Si(100)-(2×1) bearing one H and one OH per dimer, with the OH groups lined up along one side of the row, etch step (*Si)2(*SiH)Si(OH) + HF(g) + H2O(g) → (*Si)(*SiH)SiF(OH) + *SiH + H2O(g) (HF breaking the Si-Si back bond, with H2O as the proton's relay), 1.18 nm² cell by transition-state theory on rev-vdW-DF2//r2SCAN+rVV10 (remark: r2SCAN+rVV10 missed its lab check on barriers; a higher saddle may lie on the way) => base-10 logarithm of the forward rate constant in s⁻¹ at 25 °C, with the adsorbed state as the initial state -18.4, base-10 logarithm of the forward rate constant in s⁻¹ at 250 °C, with the adsorbed state as the initial state -5.2, base-10 logarithm of the forward rate constant in s⁻¹ at 600 °C, with the adsorbed state as the initial state 1.8
H-passivated Ge(100)-(2×1), each dimer atom bonded to one H, reaction Ge-H* + InMe3 → Ge-InMe2* + CH4 (ligand exchange on a hydrogen-ended surface), 1.28 nm² cell by transition-state theory on ωB97M-V//r2SCAN+rVV10 (remark: not checked against measurements) => base-10 logarithm of the rate constant (s⁻¹) at 300 °C, with the adsorbed state as the initial state 2.3, base-10 logarithm of the rate constant (s⁻¹) at 400 °C, with the adsorbed state as the initial state 3.8
otherwise H-covered Si(110), reaction SiHCl3(g) → SiHCl2* + Cl* (dissociative adsorption; SiHCl2 goes to the Ge atom and Cl to the Si atom) at two bonded surface atoms (bare Si and bare Ge), 1.25 nm² cell by transition-state theory on HSE06-D3(BJ)//r2SCAN+rVV10 with a CCSD(T) cluster correction (remark: r2SCAN+rVV10 missed its lab check on barriers) => base-10 logarithm of the rate constant (s⁻¹) at 800 °C, with the adsorbed state as the initial state 9.9, base-10 logarithm of the rate constant (s⁻¹) at 1000 °C, with the adsorbed state as the initial state 10.1
amorphous SiO2 with 4.1 OH per nm², reaction O-H* + SiCl4 → O-SiCl3* + HCl (first ligand exchange), 1.45 nm² cell by transition-state theory on ωB97M-V//r2SCAN+rVV10 with a CCSD(T) cluster correction (remark: r2SCAN+rVV10 missed its lab check on barriers; one patch of a glass that a learned potential made) => base-10 logarithm of the rate constant (s⁻¹) at 300 °C, with the adsorbed state as the initial state 0.1, base-10 logarithm of the rate constant (s⁻¹) at 400 °C, with the adsorbed state as the initial state 1.7
OH-terminated α-Al2O3(0001) with a bridging-OH coverage of 15.3 per nm², reaction O-H* + SiHCl3 → O-SiHCl2* + HCl (first ligand exchange), 1.37 nm² cell by transition-state theory on rev-vdW-DF2//r2SCAN+rVV10 (remark: r2SCAN+rVV10 missed its lab check on barriers) => base-10 logarithm of the rate constant (s⁻¹) at 300 °C, with the adsorbed state as the initial state 7.2, base-10 logarithm of the rate constant (s⁻¹) at 400 °C, with the adsorbed state as the initial state 7.9
otherwise clean GaN(10-10), reaction SiH3* + H* → SiH2* + H2(g) (elimination from an adsorbed fragment; the group's H leaves with the other site's H) at two bonded surface atoms (Ga-H and N-SiH3), 1.32 nm² cell by transition-state theory on HSE06-D3(BJ)//r2SCAN+rVV10 (remark: not checked against measurements; the products lie above the transition state) => base-10 logarithm of the barrier-crossing rate constant in s⁻¹ at 700 °C 2.6, base-10 logarithm of the barrier-crossing rate constant in s⁻¹ at 900 °C 4.5, base-10 logarithm of the barrier-crossing rate constant in s⁻¹ at 1100 °C 5.8
hydroxylated monoclinic HfO2(-111), with 2.3 terminal OH and 2.3 bridging OH per nm², reaction O-H* + Si(nPr)Cl3 → O-Si(nPr)Cl2* + HCl (first ligand exchange), 1.31 nm² cell by transition-state theory on rev-vdW-DF2//r2SCAN+rVV10 (remark: r2SCAN+rVV10 missed its lab check on barriers; a lower path may exist) => log k (base 10, s⁻¹) relative to the beginning of the reaction pathway, T = 100 °C 6.4, log k (base 10, s⁻¹) relative to the beginning of the reaction pathway, T = 200 °C 7.7, log k (base 10, s⁻¹) relative to the beginning of the reaction pathway, T = 300 °C 8.5, log k (base 10, s⁻¹) relative to the beginning of the reaction pathway, T = 400 °C 9.0
(0001) surface of β-Si3N4 covered by 6.0 NH2 and 6.0 NH per nm², reaction N-H* + SiMe3(NHSiMe3) → N-SiMe3* + SiMe3(NH2) (first ligand exchange), 1.50 nm² cell by transition-state theory on r2SCAN+rVV10 (remark: this method missed its lab check on barriers) => base-10 logarithm of the rate constant (s⁻¹) at 100 °C, with the adsorbed state as the initial state -16.4, base-10 logarithm of the rate constant (s⁻¹) at 200 °C, with the adsorbed state as the initial state -10.6, base-10 logarithm of the rate constant (s⁻¹) at 300 °C, with the adsorbed state as the initial state -6.8, base-10 logarithm of the rate constant (s⁻¹) at 400 °C, with the adsorbed state as the initial state -4.1
amorphous InGaZnO4 with 6.9 OH/nm², reaction O-Ti(OiPr)3* + H2O → O-Ti(OH)(OiPr)2* + iPrOH (co-reactant's ligand exchange; following O-H* + Ti(OiPr)4 → O-Ti(OiPr)3* + iPrOH; the grafted Ti is bonded to one O and one OH of the surface), 1.16 nm² cell by transition-state theory on rev-vdW-DF2//r2SCAN+rVV10 (remark: r2SCAN+rVV10 missed its lab check on barriers; one patch of a glass that a learned potential made; the products lie above the transition state) => base-10 logarithm of the rate constant (s⁻¹) at 400 °C, with the adsorbed state as the initial state 6.5
clean Si(001)-2×1 terminated by a monolayer of As, reaction Sb (adatom) + As (top layer) → Sb (top layer) + As (adatom) (an adatom's exchange into the top layer), 2.36 nm² cell by transition-state theory on r2SCAN+rVV10 (remark: not checked against measurements; a lower path may exist) => base-10 logarithm of the barrier-crossing rate constant in s⁻¹ at 400 °C 1.1, base-10 logarithm of the barrier-crossing rate constant in s⁻¹ at 600 °C 3.8, base-10 logarithm of the barrier-crossing rate constant in s⁻¹ at 800 °C 5.5, base-10 logarithm of the barrier-crossing rate constant in s⁻¹ at 1000 °C 6.7
clean GaN(10-10), reaction Sc (adatom) + Ga (top layer) → Sc (top layer) + Ga (adatom) (an adatom's exchange into the top layer), 1.32 nm² cell by transition-state theory on rev-vdW-DF2//r2SCAN+rVV10 (remark: not checked against measurements) => base-10 logarithm of the barrier-crossing rate constant in s⁻¹ at 700 °C 10.7, base-10 logarithm of the barrier-crossing rate constant in s⁻¹ at 900 °C 11.1, base-10 logarithm of the barrier-crossing rate constant in s⁻¹ at 1100 °C 11.3
bare AlN(10-10) surface, reaction Hf(NMe2)4 → Hf(NMe2)3* + NMe2* (dissociative adsorption), 0.93 nm² cell by transition-state theory on rev-vdW-DF2//r2SCAN+rVV10 (remark: r2SCAN+rVV10 missed its lab check on barriers; a barrierless path may exist; a higher saddle may lie on the way; a lower path may exist; crowded by its periodic images; the saddle covers only a later part of the step) => log k (base 10, s⁻¹) relative to the beginning of the reaction pathway, T = 100 °C 10.3, log k (base 10, s⁻¹) relative to the beginning of the reaction pathway, T = 200 °C 10.8, log k (base 10, s⁻¹) relative to the beginning of the reaction pathway, T = 300 °C 11.2, log k (base 10, s⁻¹) relative to the beginning of the reaction pathway, T = 400 °C 11.5